Li3ErSc2Se6 [C2/m] by DFT (r2SCAN) → electron density of states mass 1.4 m_e, effective density of conduction states at 300 K 3.9e+19 per cm³, distance to the next conduction band 0.30 eV, hole mass 0.77 m_e, hole density of states mass 1.9 m_e, effective density of valence states at 300 K 6.4e+19 per cm³
monoclinic CaGeIrO5 [C2/c] by DFT (r2SCAN) → electron density of states mass 4.1 m_e, effective density of conduction states at 300 K 2.1e+20 per cm³, distance to the next conduction band of its spin 1.91 eV, hole mass 1.6 m_e, hole density of states mass 9.5 m_e, effective density of valence states at 300 K 7.4e+20 per cm³
monoclinic UAgK2Cl8 [P2/m] by r²SCAN+U → electron density of states mass 9.4 m_e, effective density of conduction states at 300 K 7.3e+20 per cm³, distance to the next conduction band of its spin 0.00 eV, distance to the conduction bottom of the other spin 0.48 eV, hole mass 5.7 m_e, hole density of states mass 5.6 m_e
RbNiInCl6 [P312] by r²SCAN+U+rVV10 → electron density of states mass 14 m_e, effective density of conduction states at 300 K 1.3e+21 per cm³, distance to the next conduction band of its spin 0.00 eV, distance to the conduction bottom of the other spin 0.60 eV, hole mass 7.2 m_e, hole density of states mass 7.7 m_e
C-type Yb2O3 by DFT (r2SCAN) → electron density of states mass 4.4 m_e, effective density of conduction states at 300 K 2.4e+20 per cm³, distance to the next conduction band of its spin 0.00 eV, distance to the conduction bottom of the other spin 0.18 eV, hole mass 7.2 m_e, hole density of states mass 5.9 m_e
monoclinic ZrCs2Br4Cl2 [C2/m] by r²SCAN+rVV10 → electron density of states mass 4.3 m_e, effective density of conduction states at 300 K 2.3e+20 per cm³, distance to the next conduction band 0.09 eV, hole mass 2.5 m_e, hole density of states mass 5.7 m_e, effective density of valence states at 300 K 3.4e+20 per cm³
CrTcO4Cl [P-1] by r²SCAN+U → electron density of states mass 7.7 m_e, effective density of conduction states at 300 K 5.3e+20 per cm³, distance to the next conduction band of its spin 0.00 eV, hole mass 7.0 m_e, hole density of states mass 6.3 m_e, effective density of valence states at 300 K 4e+20 per cm³
tetragonal MnBaCl4 [I4_1/amd] by r²SCAN+U+rVV10 → electron density of states mass 1.7 m_e, effective density of conduction states at 300 K 5.8e+19 per cm³, distance to the next conduction band of its spin 0.04 eV, hole mass 4.4 m_e, hole density of states mass 12 m_e, effective density of valence states at 300 K 1e+21 per cm³
rhombohedral Pu3K3TeS8 [R-3m] by r²SCAN+rVV10 → electron density of states mass 18 m_e, effective density of conduction states at 300 K 2e+21 per cm³, distance to the next conduction band of its spin 0.00 eV, distance to the conduction bottom of the other spin 0.15 eV, hole density of states mass 20 m_e, effective density of valence states at 300 K 2.3e+21 per cm³
Sc2O3 [Pna21] by DFT (r2SCAN) → electron density of states mass 13 m_e, effective density of conduction states at 300 K 1.2e+21 per cm³, distance to the next conduction band 0.00 eV, hole mass 4.9 m_e, hole density of states mass 3.8 m_e, effective density of valence states at 300 K 1.9e+20 per cm³
LaErO3 [Pnma] by DFT (r2SCAN) → electron density of states mass 3.5 m_e, effective density of conduction states at 300 K 1.6e+20 per cm³, distance to the next conduction band 0.10 eV, hole mass 2.8 m_e, hole density of states mass 7.3 m_e, effective density of valence states at 300 K 5e+20 per cm³
trigonal TiYSbO6 [P312] by DFT (r2SCAN) → electron density of states mass 1.3 m_e, effective density of conduction states at 300 K 3.9e+19 per cm³, distance to the next conduction band 0.58 eV, hole mass 4.7 m_e, hole density of states mass 15 m_e, effective density of valence states at 300 K 1.4e+21 per cm³
orthorhombic TcUCr2O8 [Cmmm] by r²SCAN+U → electron density of states mass 6.3 m_e, effective density of conduction states at 300 K 4e+20 per cm³, distance to the next conduction band of its spin 0.03 eV, hole mass 0.60 m_e, hole density of states mass 1.7 m_e, effective density of valence states at 300 K 5.5e+19 per cm³
rhombohedral TlI3 [R-3m] by r²SCAN+rVV10 → electron density of states mass 1.1 m_e, effective density of conduction states at 300 K 2.7e+19 per cm³, distance to the next conduction band 3.29 eV, hole mass 0.66 m_e, hole density of states mass 3.2 m_e, effective density of valence states at 300 K 1.4e+20 per cm³
orthorhombic ordered ZrBr0.5Cl2.5 [Amm2] by r²SCAN+rVV10 → electron density of states mass 4.6 m_e, effective density of conduction states at 300 K 2.4e+20 per cm³, distance to the next conduction band 0.09 eV, hole mass 0.29 m_e, hole density of states mass 4.8 m_e, effective density of valence states at 300 K 2.6e+20 per cm³
monoclinic Mo2ZnBa3O9 [C2] by r²SCAN+U → electron density of states mass 4.6 m_e, effective density of conduction states at 300 K 2.5e+20 per cm³, distance to the next conduction band of its spin 0.44 eV, hole mass 4.3 m_e, hole density of states mass 3.3 m_e, effective density of valence states at 300 K 1.5e+20 per cm³
RbNa8Ga3P6 [Pnma] by DFT (r2SCAN) → electron density of states mass 2.2 m_e, effective density of conduction states at 300 K 8.5e+19 per cm³, distance to the next conduction band 0.00 eV, hole mass 1.1 m_e, hole density of states mass 1.6 m_e, effective density of valence states at 300 K 5e+19 per cm³
KAg2AsSe3S [Cm] by r²SCAN+rVV10 → electron density of states mass 0.21 m_e, effective density of conduction states at 300 K 2.3e+18 per cm³, distance to the next conduction band 2.00 eV, hole mass 0.63 m_e, hole density of states mass 0.69 m_e, effective density of valence states at 300 K 1.4e+19 per cm³
orthorhombic Sc2Ba2O5 [Pbam] by DFT (r2SCAN) → electron density of states mass 1.1 m_e, effective density of conduction states at 300 K 3e+19 per cm³, distance to the next conduction band 0.04 eV, hole mass 5.2 m_e, hole density of states mass 7.9 m_e, effective density of valence states at 300 K 5.5e+20 per cm³
monoclinic YLa3Te6 [P2_1/c] by r²SCAN+rVV10 → electron density of states mass 1.8 m_e, effective density of conduction states at 300 K 5.8e+19 per cm³, distance to the next conduction band 0.00 eV, hole mass 0.50 m_e, hole density of states mass 0.62 m_e, effective density of valence states at 300 K 1.2e+19 per cm³
orthorhombic Sn2Pd2TaY [Pmn2_1] by DFT (r2SCAN) → electron density of states mass 1.3 m_e, effective density of conduction states at 300 K 3.9e+19 per cm³, distance to the next conduction band 0.00 eV, hole mass 0.77 m_e, hole density of states mass 1.1 m_e, effective density of valence states at 300 K 3.1e+19 per cm³
triclinic C14H12N2O3 [P-1] by r²SCAN+rVV10 → electron density of states mass 5.8 m_e, effective density of conduction states at 300 K 3.5e+20 per cm³, distance to the next conduction band 0.06 eV, hole mass 19 m_e, hole density of states mass 10 m_e, effective density of valence states at 300 K 8.2e+20 per cm³
monoclinic Sb3O4Cl [P2/c] by DFT (r2SCAN) → electron density of states mass 1.6 m_e, effective density of conduction states at 300 K 5e+19 per cm³, distance to the next conduction band 0.03 eV, hole mass 3.4 m_e, hole density of states mass 5.0 m_e, effective density of valence states at 300 K 2.8e+20 per cm³
tetragonal FeBaCl4 [I4_122] by r²SCAN+U+rVV10 → electron density of states mass 12 m_e, effective density of conduction states at 300 K 1.1e+21 per cm³, distance to the next conduction band of its spin 0.26 eV, hole mass 28 m_e, hole density of states mass 15 m_e, effective density of valence states at 300 K 1.4e+21 per cm³